Compound	Symmetry	System	Method	Remark	Result
interstitial H in amorphous In-Ti oxide (In:Ti = 5:1)	-	charge -1, as a hydroxyl whose O is bonded to In at 2.26 Å, In at 2.34 Å, In at 2.37 Å, with the next O 2.26 Å from H	r2SCAN	a learned potential made the glass; this method's wavenumbers just missed their lab check	harmonic vibrational frequency of the O-H stretch 3694 1/cm; O–H distance 0.968 Å; Bader net charge on hydrogen 0.52 e
amorphous In-Zn-O with In:Zn = 1:1	-	O atom (neighbours Zn at 1.96 Å (which has 4 O), In at 2.11 Å (5 O), In at 2.17 Å (4 O), In at 2.37 Å (6 O); 2.52 Å from the defect) at an O vacancy (charge +2; the missing O was bonded to 4 In; nearest metals In at 2.2 Å, In at 2.3 Å, In at 2.4 Å, In at 2.8 Å and Zn at 3.2 Å), broadening of 1 eV, energy axis shifted so the ZnO peak matches experiment	LAK with a full core hole on r2SCAN geometries	such values missed their lab check; a learned potential made the glass	oxygen K-edge XAS onset (0.25 Mb cross-section threshold) 531.47 eV; O K-edge XAS centroid (528–548 eV) 537.87 eV; E_peak (O K-edge XAS, peak 1 of 3) 534.1 eV; position of the 2nd of 3 oxygen K-edge absorption peaks 536.2 eV; oxygen K-edge NEXAFS peak position (3rd peak out of 3) 540.6 eV
C–O cleavage step CO(a) → C(a) + O(a) on the Mo(321) facet precovered by CO at a surface density of 9.0 per nm²	-	supercell area of 1.11 nm²	harmonic transition-state theory on r2SCAN+rVV10//rev-vdW-DF2	the same calculation in rev-vdW-DF2 missed its lab check on clean surfaces' barriers; the layer has a lower arrangement that the search missed; the surface itself rearranges; counts from the reactant's rearranged layer; the search may have missed a lower arrangement of the layer; any barrier to entering the layer is left out; no saddle was found on the path	log10 of the probability of reaction per impinging gas molecule at 300 °C, provided the layer does not block it 0.0
near-interface Si dangling bond with three C back-bonds at SiO2/4H-SiC(11-20)	-	0.8 Å into the 4H-SiC from interface 1, total charge +1, reaction: Si-H + H in a bond of the channel → bare Si + H2	r2SCAN + transition-state theory with a kT/h prefactor	one path at one site in one model; the bonds that change differ from those named; the H2 is bound to the site; may include a change elsewhere in the stack; the same calculation in HSE06 missed its lab check	order of magnitude, log10(k/s⁻¹), of the forward rate with zero-point vibrational energy correction at 125 °C 1.4; order of magnitude, log10(k/s⁻¹), of the forward rate with zero-point vibrational energy correction at 400 °C 6.3; log10 kr (s⁻¹, ZPE-corrected, T = 125 °C) 3.4; log10 kr (s⁻¹, ZPE-corrected, T = 400 °C) 7.5
monoclinic zirconium(IV) oxide	P21/c	sulfur atom occupying an oxygen lattice site, charge +1, spin 1/2, on the O site with 3 Zr at a mean 2.09 Å, about C1 symmetry, nucleus: O with 3 Zr at 2.08 to 2.16 Å, 2.6 Å from the atom with the most spin	r2SCAN on HSE06 geometries	this charge is never the stable one	eQV_zz/h at the ¹⁷O nucleus -1.14 MHz; integrated spin magnetization in the atom's Voronoi volume 0.029 electrons
the reaction Co(tmeda)Cl2* → Co(CH3N(CH2)CH2CH2N(CH3)CH3)Cl2* + H* on Co/Si-terminated CoSi(100) precovered with 6.4 Cl per nm²	-	1.56 nm² cell, tmeda: tetramethylethylenediamine	optB88-vdW//rev-vdW-DF2	the same calculation in rev-vdW-DF2 missed its lab check on clean surfaces' barriers; the barrier may be too low, as DFT didn't follow the whole path; the clean surface was searched harder than the layer; it binds differently on the clean surface	difference in gas-referenced transition-state energy between the covered and clean surfaces (covered − clean) 2.35 eV
O interstitial near the interface between HfO2/SiO2 and Si0.5Ge0.5(001) strained to Si	-	0.1 Å into amorphous SiO2 from interface 1, the upper Si0.5Ge0.5(001) face against SiO2, bonded to 2 Si at charge 0 and to 2 Si at charge -2	HSE06	one site in one model; the defect moves or rebonds away from this site	total spin magnetic moment (q = -2) 0.00 μB; d_min of the O atom (bond to Si, q = -2) 1.629 Å; IAO charge of the O atom, charge state -2 -0.90 e
interstitial O2 molecule in a-GaZnO with Ga:Zn = 5:1	-	site-averaged next to voids, Fermi level at Ec, reference state: gaseous O2	HSE06	a learned potential made the glass; not checked against measurements, and a related check on crystals missed; without dispersion	energy of formation for charge state 0 1.18 eV; energy of formation for charge state -1 0.06 eV; energy of formation for charge state -2 -0.83 eV
substitutional Au on the Ta site in amorphous TaB2	-	averaged over the different sites	r2SCAN	not checked against measurements; a learned potential made the glass; some hops end in hardly any well; sites were chosen for an easy hop of the host's atom	activation barrier for a jump into an adjacent vacant Ta site 0.36 eV
the reaction SiF* + H* → HF* + Si* on Pt(111)	-	-	RPBE//rev-vdW-DF2	not checked against measurements	reaction energy for separately adsorbed reactants and products 1.81 eV
hydroxylated α-Al2O3(0001) surface bearing 15.3 bridging OH per nm²	-	reaction O-H* + SiH2(NMe2)2 → O-SiH2(NMe2)* + HNMe2 (first ligand exchange), cell area 1.37 nm²	HSE06-D3(BJ)//r2SCAN+rVV10	-	computed gap between the highest occupied and lowest unoccupied levels of the unreacted thin slab (surface states included) 5.65 eV; vacuum-referenced highest occupied level of the unreacted slab -6.32 eV; slab ε_LUMO referenced to the vacuum level (before reaction) -0.67 eV; computed E_gap (thin slab, incl. surface states, after reaction, any gas product removed) 5.44 eV; post-reaction HOMO level of the slab relative to E_vac (any gaseous by-product removed) -6.07 eV; lowest unoccupied eigenvalue of the final-state slab (E_vac = 0, any gas-phase product removed) -0.63 eV
diamond (carbon)	-	defect pair of substitutional magnesium and substitutional germanium, charge -1, spin 1/2, about Cs symmetry, nucleus: Mg with 9 C at 1.81 to 2.22 Å and 1 Ge at 2.25 Å, part of the defect, 1.81 Å from the atom with the most spin	PBEsol on HSE06 geometries	-	²⁵Mg nuclear quadrupole coupling constant -16.7 MHz; integrated spin magnetization in the atom's Voronoi volume 0.023 electrons